{"compound": "bare Ge(100), with buckled dimers (p(2×2))", "system": "surface Ge atom (bonded to 3 Ge, and to Cl of the adsorbate; 0.6 Å below the adsorbate-free surface's top heavy atom; one of 4 alike) beside intact adsorbed MoOCl4, coverage 0.78 per nm²", "method": "HSE06 ΔSCF on r2SCAN+rVV10 geometries", "remark": "its lab check passed, but had no case like this; a 3p hole stands in for the 3d one; at best metastable, as a reacted form is lower", "Ge 3d5/2 core-level binding energy (CLBE, from the surface's pre-adsorption vacuum level, aligned to one measured peak) [eV]": 34.37, "Ge 3d5/2 chemical shift referenced to the substrate's own Ge 3d5/2 line [eV]": 0.55}